Calculated properties

With AM05, we obtain for a N_C center (site 4 of 4) in ordered SnSi1.5Ge0.5C2 (Cm) (1 in every 12 substituted) a D(E) averaged from about 0.4 eV below to about 0.4 eV above EF of 0.161 states/eV per atom.
With PBE, we obtain for a neutral Si vacancy (next to 2 Ge, 3 Si and 5 W) in W3Ge2Si4 (Fmm2) (27-atom cell) a D(E) averaged from about 0.4 eV below to about 0.4 eV above EF of 0.349 states/eV per atom.
With r2SCAN, we obtain for a neutral Cu_Si center in ThCu2Si2 (thorium copper silicide) (I4/mmm) (25-atom supercell) a D(E) averaged from about 0.4 eV below to about 0.4 eV above EF of 0.270 states/eV per atom.
Calculations on a Se_C center (next to 3 Nb and 3 W) in NbWC2 (niobium tungsten carbide) (P-6m2) (1 in every 16 substituted) with TPSS yield a D(E) averaged from about 0.4 eV below to about 0.4 eV above EF of 0.327 states/eV per atom.
Calculations on a neutral Pt_Ru center in Ru-Pt compound RuPt4 (I4/mmm) (25-atom supercell) with PBEsol yield a D(E) averaged from about 0.4 eV below to about 0.4 eV above EF of 1.358 states/eV per atom.
Calculations on a Sn_Ge center in ordered Si0.5Ge0.5 (Iba2) (1 in every 16 substituted) with PBE yield a D(E) averaged from about 0.4 eV below to about 0.4 eV above EF of 0.159 states/eV per atom.
Calculations on B2 PdAl with PBE yield a D(E) averaged from about 0.4 eV below to about 0.4 eV above EF of 0.343 states/eV per atom.
Calculations on a neutral V_Al center in hcp aluminum (36-atom supercell) with PBE+D3(BJ) yield a D(E) averaged from about 0.4 eV below to about 0.4 eV above EF of 0.397 states/eV per atom.
Calculations on Ti substituting for Mn in MnPtGa (P63/mmc) (8.33% Ti) with LDA yield a D(E) averaged from about 0.4 eV below to about 0.4 eV above EF of 0.596 states/eV per atom, a spin polarisation in the vicinity of the Fermi level of -20.59 %, a net spin magnetisation per cell of 33.93 μB and a largest local magnetic moment (spin contribution) of 3.049 μB.
With PBEsol, we obtain for Hf2TaW2C5 (hafnium tantalum tungsten carbide) (C2/m) a D(E) averaged from about 0.4 eV below to about 0.4 eV above EF of 0.294 states/eV per atom.
Calculations on a Zr_Ti center (site 3 of 3) in Ti3Ta5C4 (titanium tantalum carbide) (P3m1) (doped with 16.7% zirconium) with r2SCAN yield a D(E) averaged from about 0.4 eV below to about 0.4 eV above EF of 0.583 states/eV per atom.
Calculations on a neutral Sb_Au center (next to 5 In and 3 Sb) in Au2In3Sb (gold indium antimonide) (R3m) (biaxial ε∥ = +2%, (0001) plane in the ordered lattice's basis, cell size 24 atoms) with PBEsol (remark: doubtful) yield a D(E) averaged from about 0.4 eV below to about 0.4 eV above EF of 0.402 states/eV per atom.
Calculations on Ru2Co5Ge2Si2 (P3m1) with PBEsol yield a D(E) averaged from about 0.4 eV below to about 0.4 eV above EF of 1.022 states/eV per atom, a spin polarisation in the vicinity of the Fermi level of -18.28 % and a largest local magnetic moment (spin contribution) of 1.233 μB.
With PBE+D3(BJ), we obtain for TiPtSTe3 (Pm) a D(E) averaged from about 0.4 eV below to about 0.4 eV above EF of 0.282 states/eV per atom.
With LDA, we obtain for C15 SrPt2 a D(E) averaged from about 0.4 eV below to about 0.4 eV above EF of 0.557 states/eV per atom.
With PBE, we obtain for ordered Sn0.25Ge0.75 (P3m1) a D(E) averaged from about 0.4 eV below to about 0.4 eV above EF of 0.117 states/eV per atom.
Calculations on a Zr_Ca center in CaB3C3 (R3m) (1 in every 4 substituted) with PBEsol (remark: doubtful) yield a D(E) averaged from about 0.4 eV below to about 0.4 eV above EF of 0.247 states/eV per atom.
With PBE, we obtain for Ge substituting for Si in fluorite-type CoSi2 (Fm-3m) (6.25% Ge) a D(E) averaged from about 0.4 eV below to about 0.4 eV above EF of 0.367 states/eV per atom.
With PBE, we obtain for LuCo3B2 (lutetium cobalt boride) (P6/mmm) a D(E) averaged from about 0.4 eV below to about 0.4 eV above EF of 0.572 states/eV per atom.
Calculations on a neutral V_Ta center in Ta2F (tantalum fluoride) (Fmmm) (36-atom supercell) with PBEsol yield a D(E) averaged from about 0.4 eV below to about 0.4 eV above EF of 0.622 states/eV per atom.
Calculations on a neutral Si vacancy (site 1 of 4) in Si4CGe3 (Cm) (32-atom cell) with GFN1-xTB (tight binding) yield a D(E) averaged from about 0.4 eV below to about 0.4 eV above EF of 0.237 states/eV per atom.
Calculations on δ′-niobium nitride with optB88-vdW yield a D(E) averaged from about 0.4 eV below to about 0.4 eV above EF of 0.212 states/eV per atom.
With rev-vdW-DF2, we obtain for a N_S center (site 4 of 4) in PtSSe (P3m1) (doped with 25% nitrogen) a D(E) averaged from about 0.4 eV below to about 0.4 eV above EF of 0.267 states/eV per atom.
With r2SCAN, we obtain for a neutral V_Si center in niobium disilicide (P3212) (27-atom supercell) a D(E) averaged from about 0.4 eV below to about 0.4 eV above EF of 0.331 states/eV per atom.
Calculations on ZrNbMo4S12 (zirconium niobium molybdenum sulfide) (Cm) with PBE+D3(BJ) yield a D(E) averaged from about 0.4 eV below to about 0.4 eV above EF of 0.422 states/eV per atom and an excess enthalpy over a mechanical mixture of Cm NbMo2S6 and Cm ZrMo2S6 of 2.543 meV/atom.
With r2SCAN, we obtain for C1b NiMnSb a D(E) averaged from about 0.4 eV below to about 0.4 eV above EF of 0.288 states/eV per atom, a spin polarisation in the vicinity of the Fermi level of 55.85 % and a largest local magnetic moment (spin contribution) of 3.948 μB. Experimentally, it has an ordered moment of 3.85 μB (half-Heusler, for Mn, spin moment only, XMCD sum rules).
Calculations on a neutral V_Ag center in Al-Ag compound AlAg3 (Pm-3m) (32-atom supercell) with PBE+D3(BJ) yield a D(E) averaged from about 0.4 eV below to about 0.4 eV above EF of 0.329 states/eV per atom.
With LDA, we obtain for VNbO4 (vanadium niobium oxide) (P-421m) a D(E) averaged from about 0.4 eV below to about 0.4 eV above EF of 0.424 states/eV per atom, a spin polarisation in the vicinity of the Fermi level of 61.97 % and a largest local magnetic moment (spin contribution) of 1.539 μB.
Calculations on Ba2MnCoO6 (barium manganese cobalt oxide) (P-3m1) with WC yield a D(E) averaged from about 0.4 eV below to about 0.4 eV above EF of 0.388 states/eV per atom, a spin polarisation in the vicinity of the Fermi level of 89.75 % and a largest local magnetic moment (spin contribution) of 2.175 μB.
Calculations on δ-dinickel silicide with revTPSS yield a D(E) averaged from about 0.4 eV below to about 0.4 eV above EF of 0.419 states/eV per atom.
Calculations on antimony(III) telluride (Immm) with PBEsol yield a D(E) averaged from about 0.4 eV below to about 0.4 eV above EF of 0.585 states/eV per atom.
With r2SCAN, we obtain for ordered In0.5Ga0.5As0.5Sb0.5 (P3m1) ((0001) biaxial strain ε∥ = +0.5%, ordered-cell indexing) a D(E) averaged from about 0.4 eV below to about 0.4 eV above EF of 0.098 states/eV per atom.